Computed values

The initial uptake of HfCl4 after the inhibitor trimethoxy(propyl)silane (100 Pa; a layer with a one-molecule gap in each cell wherever it stays) on amorphous MoO3 slab model of molybdenum native oxide with 4.1 OH/nm² compared to an amorphous SiO2 slab with 4.1 OH/nm² (precursor at 10 Pa) was studied in transition-state theory on rev-vdW-DF2//r2SCAN+rVV10 (no better than guessing on published processes) (remark: this method missed its lab check on sticking probabilities; first steps on ideal surfaces, not a film's selectivity; one patch of a glass that a learned potential made; the slab has a lower form; this approach missed its lab check on selectivity; uptake on oxidised Mo is rough), where its orders of magnitude in uptake-rate ratio, oxidized Mo over SiO2, at 150 °C equals -0.1, its orders of magnitude in uptake-rate ratio, oxidized Mo over SiO2, at 250 °C equals 0.0 and its orders of magnitude in uptake-rate ratio, oxidized Mo over SiO2, at 350 °C equals 0.2.